heavily titanium-doped β-Ga2O3 (C2/m) with dopants occupying 4.17% of the gallium sites (1.6×10²¹ atoms/cm³), periodic supercell, dopant charge state q = 0, site next to 6 O, undoped r2SCAN cell parameters, site point group m, SOC not included by TASK on r2SCAN geometries (remark: not checked against measurements) -> zone-folding-corrected conduction-band group velocity relative to the undoped band's, at the Fermi level that one electron per dopant would give 0.97, Bloch character of the unfolded conduction band at the filling level for one electron per dopant atom 95 %, relative Ti weight in conduction-band states at the one-electron-per-dopant filling level 1.8 %, host CB weight on the substitution site before doping (at EF for one electron per dopant) 2.1 %
clean (110) facet of W, reaction Hf(NMe2)4 → C8H23HfN4* + H* (by C-H scission; Hf(NMe2)4 = tetrakis(dimethylamido)hafnium) at a full inhibitor layer of chlorotrimethylsilane (bound by SiMe3Cl → SiC3H9* + Cl*; 2.0 per nm²), surface cell area 1.48 nm² by optB88-vdW//r2SCAN+rVV10 (remark: not checked against measurements; the inhibitors move aside, over an unknown barrier) -> transition-state energy relative to the separated reactants -0.13 eV, activation energy Ea referenced to the adsorbed state 1.00 eV, shift of the transition-state energy by the inhibitor, inhibited less uninhibited surface, each at its best site 2.79 eV
gaseous SnMe3(SiMe3), name: trimethyl(trimethylsilyl)tin by ωB97M-V//ωB97X-D3(BJ) (remark: the ion is at best metastable) -> H 1s character of the excess-electron orbital in the relaxed anion 4 %, share of the attached electron's orbital in the relaxed anion not accounted for by the isolated atoms' occupied shells 9 %, excess-electron orbital RMS radius (optimised anion) 2.7 Å
Y,Ce-codoped m-ZrO2 (P21/c), 6.25% Y and 3.12% Ce per cation site, compensating V_O on 1.56% of O sites, zero stress, one Zr29Y2CeO63 special quasirandom structure (SQS) by r2SCAN+rVV10 (remark: not checked against measurements) -> ΔE relative to the polar Pca2_1 phase -15.7 meV per formula unit
low quartz (silica), Ge-for-Si substitution neighboring a N-for-O substitution, charge 0, spin 1/2, about C1 symmetry, nucleus: N with 1 Si at 1.71 Å and 1 Ge at 1.80 Å, part of the defect and with the most spin by HSE06 -> p-orbital spin population in the atom's PAW sphere 0.559 electrons
amorphous In-Ga-Zn-O (In:Ga:Zn = 3:1:1), In atom (bonded to 5 O and 1 H; to 6 O without the defect; 1.92 Å from the defect) at an O vacancy holding two H (charge 0; as two H on metals; the missing O was bonded to 3 In and 1 Ga; nearest metals Ga at 1.8 Å, In at 2.3 Å, In at 2.7 Å, In at 2.7 Å and In at 3.4 Å) by r²SCAN (remark: not checked against measurements; a learned potential made the glass; with the core hole its sign may differ) -> In 1s BE shift (initial state only) vs. mean In BE of the defect-free film -0.22 eV, initial-state ΔBE(In 1s) vs. the same atom without the defect 0.06 eV
Al(CH3)2ClI(ads) → Al(CH3)2I(ads) + Cl(ads) on Al-terminated θ-phase CuAl2(001) by r2SCAN+rVV10//rev-vdW-DF2 (remark: this method puts whole depositions too far uphill) -> ΔEr (each adsorbed species calculated separately) -0.01 eV
amorphous In-Ga mixed oxide with a molar In-to-Ga ratio of 1:1, O atom (bonded to 3 In; 3.14 Å from the defect) at an O vacancy (charge 0; the missing O was bonded to 3 Ga; nearest metals Ga at 1.5 Å, Ga at 1.7 Å, Ga at 2.5 Å, In at 3.0 Å and Ga at 3.3 Å) by HSE06 on r2SCAN geometries (remark: such values missed their lab check; a learned potential made the glass) -> C_Q(¹⁷O) 4.37 MHz
germanium-I, N on a lattice site neighboring Sn on a lattice site, at the measured lattice, charge +1, atom: Sn with 1 N at 2.29 Å and 3 Ge at 2.63 to 2.64 Å, part of the defect by r2SCAN ΔSCF (remark: such values missed their lab check, which had only other elements; one k-point can split like atoms by about 0.3 eV) -> Sn 3d BE shift due to initial-state effects, relative to the Sn-on-Ge defect at q = 0 0.75 eV
orthorhombic antipolar polymorph of Hf0.5Zr0.5O2 with Pbca symmetry, epitaxially strained to the (001) plane of the polar phase at +3% biaxial strain, in its own lowest-energy orientation, single Hf16Zr16O64 SQS by LDA (remark: not checked against measurements) -> calculated E_gap 3.76 eV
self-trapped-hole peroxide state (q = +2) in a-In-Ga-Zn-O with In:Ga:Zn = 3:2:1, on atoms within a few Å of an O site at the VBM, initially bonded to Zn (1.90 Å), In (2.08 Å) and In (2.10 Å), EF at the CBM, relative to the pristine film by DD-PBE0 (remark: a learned potential made the glass; not checked against measurements, and a related check on crystals missed; one site in one model) -> defect formation energy E^f[X^q] for q = +2 3.54 eV
[Se(OH)3]⁺(aq) = [SeO(OH)2](aq) + H⁺(aq) by LC-ωPBE-D3(BJ)/SMD//B3LYP-D4 with no outer waters and a literature proton hydration energy (remark: the same calculation in ωB97M-V/SMD missed its lab check; the method's mean absolute error on like measurements is 4.1 log units) -> acid dissociation constant (pKa) at 25 °C -6.6
Pca2₁ HfO2:N (3.12% anion-site substitution, 1.56% of O sites vacant for charge compensation), film orientation: (111), biaxial strain: +2%, cell: Hf32O61N2, single domain, long axis: 1, polarization direction (fluorite reference): 3 by LDA (remark: not checked against measurements) -> C44 85 GPa, C55 79 GPa, C66 117 GPa
isolated system of one neutral scandium atom and one neutral indium atom, lowest electronic state found, relative to the separated-atom limit by scalar-relativistic r2SCAN (remark: not checked against measurements) -> interatomic potential energy U(r) at r = 0.7 Å 583.4 eV, interatomic potential energy U(r) at r = 0.8 Å 353.3 eV, interatomic potential energy U(r) at r = 0.9 Å 225.2 eV, interatomic potential energy U(r) at r = 1 Å 149.0 eV, interatomic potential energy U(r) at r = 1.1 Å 100.6 eV, interatomic potential energy U(r) at r = 1.2 Å 68.57 eV
BN [F-43m], interstitial C, with the pure elements as reservoirs by rev-vdW-DF2 with HSE06 band edges (remark: a lower state may be missing; not checked against measurements) -> defect formation enthalpy with the Fermi energy at midgap 10.54 eV, defect charge state q (EF at midgap) 0.00 e
the gas-phase reaction HfCp2(OtBu)2 → HfCp2(OH)(OtBu) + Me2C=CH2 by transition-state theory on r2SCAN-D4//PBE0-D3(BJ) (remark: not checked against measurements) -> log10 k∞ (s⁻¹) at 200 °C -11.9, log10 k∞ (s⁻¹) at 300 °C -7.4, log10 k∞ (s⁻¹) at 400 °C -4.3
the gas-phase reaction C2H2 → CHC + H by RPBE//PBE0-D3(BJ) -> enthalpy of reaction at 298 K 539.6 kJ/mol
gaseous Cd(OH), name: hydroxocadmium by ωB97X-D3(BJ) -> Hirshfeld atomic charge of Cd 0.35 e, Hirshfeld charge on the OH ligand -0.35 e, Hirshfeld spin population ρ_spin(Cd) 0.81, spin population (Hirshfeld) of the hydroxido ligand 0.19
clean (110) facet of Mo, reaction Mo(NtBu)2(NMe2)2 → Mo(NtBu)(NMe2)2* + NtBu* (Mo(NtBu)2(NMe2)2 = bis(tert-butylimido)bis(dimethylamido)molybdenum) at a full inhibitor layer of butanethiol (bound by BuSH → C4H9S* + ½ H2; 5.9 per nm²), less one molecule per cell,, surface cell area 1.54 nm² by optB88-vdW//r2SCAN+rVV10 (remark: not checked against measurements; a surface atom is drawn up, over an unknown barrier; from a constrained structure, not a true saddle; its electronic state is in doubt) -> transition-state energy relative to the separated reactants 5.38 eV, activation energy Ea referenced to the adsorbed state 6.41 eV, shift of the transition-state energy by the inhibitor, inhibited less uninhibited surface, each at its best site 9.60 eV
otherwise hydrogen-terminated 4H-SiC(0001) surface with steps one bilayer high, reaction C2H4(g) → C2H4* (addition to dangling bonds; one C atom bonds to the bare site) at a bare C atom at a step's edge, H on an adjacent C, 2.62 nm² surface cell by rev-vdW-DF2//r2SCAN+rVV10 (remark: not checked against measurements) -> energy of adsorption before reaction, with negative values for bound states -0.24 eV, product energy referenced to the separated reactants -0.41 eV
gaseous Fe(NO)2, name: dinitrosyliron by B2GP-PLYP-D3(BJ)//ωB97X-D3(BJ) (remark: not checked against measurements) -> IP_ad 7.97 eV, vertical EA 1.74 eV
beta-Si3N4 [P63/m], O on N's site next to P on Si's site, charge 0, Cs symmetry, atom: the defect's O, with 2 Si as neighbours by r²SCAN -> ∠(Si–O–Si) 131 °
gas-phase reaction BMe2(nPr) → BHMe2 + propene by r2SCAN-D4//ωB97M-V (remark: the same calculation in ωB97M-V missed its lab check; the saddle lies below the separated products) -> enthalpy of activation, ΔH‡, at T = 298 K for one step 121.4 kJ/mol
monoclinic hafnium oxide [P21/c, no. 14], Ag at an interstitial site, total magnetization (μB): 0 for q = +1, 1 for q = 0 by r²SCAN (remark: one charge is never the lowest (negative U); this method missed its lab check) -> (0/+) CTL above the VBM 4.13 eV, (0/+) CTL below the CBM 0.45 eV
methyl-terminated OSG (SiCOH) with Me/Si = 1.0 (Si22C22O33H66 cell), one Xe atom, at the transition state in the bottleneck of one simulation cell, centered 1.92 Å from the nearest atom of the unperturbed glass, shortest contact Xe···H 2.77 Å by r2SCAN+rVV10 (remark: the glass is a bond-switching model) -> Bader effective charge of xenon 0.04 e, maximum atomic displacement of the glass 3.05 Å, energy cost of deforming the glass 0.93 eV
amorphous In-Ga-Zn-O (In:Ga:Zn = 1:1:2), Zn atom (bonded to 4 O; 2.58 Å from the defect) at an O vacancy (charge +2; the missing O was bonded to 2 Ga and 1 Zn; nearest metals Zn at 1.9 Å, Ga at 2.2 Å, Zn at 2.5 Å, Zn at 2.6 Å and Ga at 2.9 Å) by LAK on r2SCAN geometries (remark: such values missed their lab check; a learned potential made the glass; includes a lasting rearrangement of the glass) -> ⁶⁷Zn C_Q 24.6 MHz
amorphous In-Zn mixed oxide with a molar In-to-Zn ratio of 1:5, Zn atom (neighbours O at 1.97, 2.02, 2.03 and 2.10 Å; H at 1.67 Å; nearest metal Zn at 2.73 Å; 1.67 Å from the defect) at interstitial H (charge 0; as H on metal; nearest metals Zn at 1.7 Å, Zn at 1.7 Å, Zn at 2.5 Å, Zn at 2.9 Å and Zn at 3.0 Å) by r²SCAN (remark: a learned potential made the glass; the structure isn't a minimum in HSE06; this form is never the stable one in HSE06) -> Ns↑ − Ns↓ in the atom's PAW sphere -0.007 electrons, p-orbital spin population in the atom's PAW sphere 0.013 electrons, d spin density integrated over the atom's PAW sphere 0.072 electrons
SiBCN (amorphous, 8 at% H, model formula Si28B24N54C8H10), reaction Si-C + H2O → Si-OH + H-C of one molecule with one Si-C bond, local environment of one typical 2.01 Å bond: 2 N and 2 C around the attacked Si, 4 Si around the leaving C, whose remaining bonds make 91°, 115° and 117° with that bond by r2SCAN+rVV10 (remark: barely checked against measurements; the glass is a bond-switching model; this glass's gap and easiest reactions may be those of defects; probably about 0.2 eV too low, to judge by coupled cluster on molecules) -> reaction barrier measured from the free molecule and the empty glass 3.88 eV, barrier to reaction from the molecule's energetically most favourable state beside the bond 0.09 eV
nickel monoaluminide (NiAl) [Pm-3m, no. 221], shear plane (123), shear direction [11-1], remaining stresses zero by RPBE -> Cauchy shear stress τ under 21% shear deformation 9.09 GPa, Cauchy shear stress τ under 24.5% shear deformation 9.89 GPa, Cauchy shear stress τ under 28% shear deformation 10.1 GPa, Cauchy shear stress τ under 29.8% shear deformation 10.0 GPa, Cauchy shear stress τ under 31.5% shear deformation 9.55 GPa
a-Ta2O5 (4.7 OH/nm²), reaction C4H12NOSi* + H2 → C4H13NOSi + H* at a full inhibitor layer of bis(dimethylamino)dimethylsilane (bound by SiMe2(NMe2)2 + H* → SiC4H12N* + C2H7N; 3.1 per nm²), surface cell area 1.27 nm² by r2SCAN+rVV10 (remark: an unconfirmed saddle; one patch of a glass that a learned potential made; the slab has a lower form) -> dTS(H–O) of the bond formed in the reaction 0.98 Å, dTS(H–Ta) of the bond formed in the reaction 2.40 Å, transition-state distance of the cleaved H-H bond 1.44 Å, shorter of the two scissile oxygen–tantalum bond distances at the transition state 2.33 Å, oxygen–tantalum distance in the transition state for the longer of the two such bonds broken in the reaction 3.49 Å, lower bound on the imaginary frequency of the transition state 156 cm-1
LaOs2Si2 [I4/mmm, no. 139] by r2SCAN + SOC + Boltzmann transport (remark: the same calculation in r2SCAN missed its lab check) -> phonon-limited electron mean free path at 295 K along the a axis, calculated as ρλ divided by the phonon-limited resistivity 7.44 nm, c-axis electron mean free path at 295 K, ρλ/ρph 8.00 nm, current-weighted electron mean free path along the a axis at 295 K 7.95 nm, current-weighted average electronic mean free path in the c direction at 295 K 8.39 nm
an interstitial N2 molecule in amorphous In-Ga-Zn oxide (In:Ga:Zn = 2:1:2), at a site beside a void where it rests at charge 0 as an N2 molecule, with N bonded to no metal, and N bonded to Zn at 2.34 Å, Fermi level at the conduction band minimum, against N2 gas by HSE06 (relaxed in HSE06) (remark: a learned potential made the glass; not checked against measurements; without dispersion; one site in one model) -> defect formation energy E^f[X^q] for q = 0 1.72 eV